DFT results

crystal	space group	functional	enthalpy of formation [eV/atom]
Ba2SrAs2	P-3m1	PBEsol	-1.06
stannite-type ZnCu2GeS4	-	HSE06	-0.59
AlGa4N4As	R3m	PET-OMAD-S (machine-learned potential)	-0.48
PdPtMgSi	Pmmm	PBEsol	-0.66